Simulation summary

Calculations on P on the Te site (site 1 of 3) in TiPt$_{2}$Se$_{3}$Te$_{3}$ (P3m1) (1 in 12) with HSE06+D3(BJ) yield a M$_{tot}$ per cell of 1.424 μB and a maximum site-projected spin moment of 0.450 μB. Calculations on Ge on the P site (site 2 of 2) in LiTiP$_{2}$O$_{7}$ (P2$_{1}$) (1 in 8) with mBEEF yield a M$_{tot}$ per cell of 3 μB and a maximum site-projected spin moment of 0.915 μB. Calculations on As on the S site in Zn$_{5}$SSe$_{3}$Te (R3m) (1 in 4) with DFT-LDA (remark: doubtful) yield a M$_{tot}$ per cell of 0.193 μB and a maximum site-projected spin moment of 0.035 μB. Calculations on Cd on the Tl site in KTlI$_{2}$ (R$\bar{3}$m) (1 in 7) with r²SCAN yield a M$_{tot}$ per cell of 1 μB and a maximum site-projected spin moment of 0.541 μB. With revTPSS, we obtain for In on the Zn site in ilmenite-type ZnTiO$_{3}$ (R$\bar{3}$) (1 in 8) a M$_{tot}$ per cell of 0.996 μB and a maximum site-projected spin moment of 0.314 μB. With DFT-LDA, we obtain for Hf on the Cu site in chalcopyrite CuBSe$_{2}$ (1 in 8) a M$_{tot}$ per cell of 1.074 μB and a maximum site-projected spin moment of 0.554 μB. With r²SCAN, we obtain for Bi substituting for S in CsHS (I4/m) (1 in 8) a M$_{tot}$ per cell of 1 μB and a maximum site-projected spin moment of 0.393 μB. Calculations on S on the Cl site in Sb$_{4}$O$_{5}$Cl$_{2}$ (P2$_{1}$/c) (1 in 8) with r²SCAN yield a M$_{tot}$ per cell of 1 μB and a maximum site-projected spin moment of 0.384 μB. Calculations on a neutral Sb interstitial in Cs$_{2}$SbSnH (P$\bar{1}$) (30-atom cell) with r²SCAN+D3(BJ)-ATM yield a M$_{tot}$ per cell of 0.999 μB and a maximum site-projected spin moment of 0.186 μB. With HSE, we obtain for La on the Eu site in cubic perovskite CsEuF$_{3}$ (1 in 8) a M$_{tot}$ per cell of 49.31 μB and a maximum site-projected spin moment of 6.841 μB. Calculations on In on the Si site (site 1 of 3) in ordered Sn$_{0.125}$Si$_{0.875}$C (Fmm2) (1 in 14) with TPSS (remark: doubtful) yield a M$_{tot}$ per cell of 0.277 μB and a maximum site-projected spin moment of 0.050 μB. Calculations on Zn on the Ta site in KTaO$_{3}$ (Pm$\bar{3}$m) (1 in 8) with HSE (remark: doubtful) yield a M$_{tot}$ per cell of 0.250 μB and a maximum site-projected spin moment of 0.025 μB.